Simulation summary

We ran DFT-HSE06 on manganese on the aluminum site (Mn_Al) in AlN (charge +2, spin 1, about C3v symmetry, nucleus: Al with 4 N at 1.87 to 1.97 Å, 3.12 Å from the atom with the most spin, mean of 3 alike) and found that its quadrupole coupling constant C_Q(²⁷Al) is 8.33 MHz, its asymmetry parameter η is 0.28, its site spin magnetisation (Voronoi-cell integration) is 0.006 electrons, its site-projected net spin of s character (PAW sphere) is 0.001 electrons, its p-projected spin magnetization within the atom's PAW sphere is 0.003 electrons and its d-projected spin magnetization within the atom's PAW sphere is 0.001 electrons.